r2SCAN+U, at the ground state's structure gives BaP$_2$N$_4$ (P$\bar{3}$1m) a predicted position of the Eu(II) 5d state below the host CB edge of 1.07 eV.
r2SCAN+U, at the ground state's structure gives Sr$_4$Lu$_6$O$_{13}$ (P2$_1$/m) a predicted position of the Eu(II) 5d state below the host CB edge of 0.78 eV.
r2SCAN+U, at the ground state's structure predicts that LiLu3O5 (C2) (site: Lu1) has a predicted position of the Eu(II) 5d state below the host CB edge of 0.05 eV.